formula & system & method & remark & segregation energy from a substitutional site in bulk Mo (negative if bound) (most stable site) [eV] \\
\hline
F at the Σ5 (001) twist grain boundary in bcc Mo & one solute atom per 0.99 nm² & DFT-r2SCAN & this method missed its lab check & -2.46 \\